{"formula": "hexagonal boron nitride", "case": "defect pair of N-site O and a vacant B site (ON–VB), at the measured lattice, charge -2, atom: B with 1 O at 1.37 Å and 2 N at 1.45 Å, 1.4 Å from the defect", "xc": "PBEsol ΔSCF on r²SCAN geometries", "remark": "such values missed their lab check, which had only other elements", "B 1s XPS chemical shift relative to the defect-free host [eV]": -0.62}
{"formula": "clean Si(100)-p(2×2) with buckled dimers", "case": "B atom (in B2H6; bonded to 4 H) of reacted B2H6 (rearranged), coverage 0.85 per nm²", "xc": "HSE06 ΔSCF on r²SCAN+rVV10 geometries", "remark": "not checked against measurements; other products may be lower", "B 1s core-level shift (CLS) from the line of B with bonds to 4 H and to B in gas-phase B2H6 [eV]": -2.54}
{"formula": "amorphous SiO2 with a surface Si-CH3 density of 4.1 nm⁻²", "case": "B atom (in BCl2; bonded to 2 Cl, and to C of the surface) of reacted BCl3 (split into CH3BCl2 (with CH3 from the slab, with no bond to the surface) and Cl (on Si)), coverage 0.69 per nm²", "xc": "PBEsol ΔSCF on r²SCAN+rVV10 geometries", "remark": "not checked against measurements; one small patch, and a learned potential made the glass; other products may be lower", "B 1s chemical shift referenced to the boron atom bonded to 3 Cl in the free BCl3 molecule [eV]": -2.26}
{"formula": "clean α-Al2O3(0001) surface", "case": "B atom (bonded to 3 Cl, and to O of the surface) of intact adsorbed BCl3, coverage 0.73 per nm²", "xc": "HSE06 ΔSCF on r²SCAN+rVV10 geometries", "remark": "not checked against measurements; at best metastable, as a reacted form is lower; a bond of the surface opens", "B 1s chemical shift referenced to the boron atom bonded to 3 Cl in the free BCl3 molecule [eV]": -0.81}